Computed values

Q: What does r2SCAN meta-GGA give for Al-doped, O-deficient tetragonal ZrO2 (P42/nmc) with Al on 6.25% of cation sites and compensating vacancies on 1.56% of O sites (lattice-matched to the polar phase's (001) plane under +1% biaxial strain, own minimum-energy orientation, cation disorder from a single Zr30Al2O63 SQS) (remark: the same calculation in r2SCAN+rVV10 missed its lab check; the tetragonal cell is distorted, and is tetragonal only on average)?
A: The film energy relative to the polar orthorhombic phase (Pca2_1) film is -27.2 meV per formula unit.

Q: What does HSE06 on r2SCAN+rVV10 geometries give for m-phase HfO2 with P21/c symmetry (epitaxially strained to the (101) plane of the polar phase at -2% biaxial strain, in its own lowest-energy orientation) (remark: not checked against measurements; the monoclinic phase is strongly distorted)?
A: The film energy relative to the polar orthorhombic phase (Pca2_1) film is -15.9 meV per formula unit.